Ba2CaHf3O9 in P4/mmm / MACE-MPA-0 (machine-learned potential) / lowest optical phonon frequency at Γ (imaginary shown as negative) -131.0 1/cm
ZnHgI4 in P-4m2, tetragonal, ε_biax = +2.4% in the (001) plane, all other strains zero / PBE+D3(BJ) / lowest optical phonon frequency at Γ (imaginary shown as negative) 16.95 1/cm
HfSnSi2O8 in Immm, orthorhombic / MACE-MPA-0 (machine-learned potential) / lowest optical phonon frequency at Γ (imaginary shown as negative) 68.27 1/cm
V2SiC in P4/mmm / PET-OMAD-S (machine-learned potential) / lowest optical phonon frequency at Γ (imaginary shown as negative) -161.0 1/cm